Calculations on the NbCu2(10-10) surface [P6_3/mmc] (12.5 Å film) with HSE yield a density of states N(E) averaged over approximately EF ± 0.2 eV of 0.688 states/eV per atom. With r²SCAN, we obtain for the Pt5Ge2(100) surface [C2/c] (10.7 Å film) a density of states N(E) averaged over approximately EF ± 0.2 eV of 0.439 states/eV per atom. Calculations on In3Sn [Pm-3m] with LDA (VWN) (remark: doubtful) yield a density of states N(E) averaged over approximately EF ± 0.2 eV of 0.396 states/eV per atom and a mean magnitude of the group velocity on the Fermi surface of 11.52 10⁵ m/s. Calculations on the MgHfSn2(10-10) surface [R-3m] (5.7 Å film) with optB86b-vdW (remark: doubtful) yield a density of states N(E) averaged over approximately EF ± 0.2 eV of 0.604 states/eV per atom.